## MnFe2Ni8 in C2/m, +3.6% uniaxial strain along [100], other dimensions held
PET-OMat-S (machine-learned potential) results
elastic strain energy: 12.30 meV/atom
uniaxial tensile stress (negative in compression): 9.293 GPa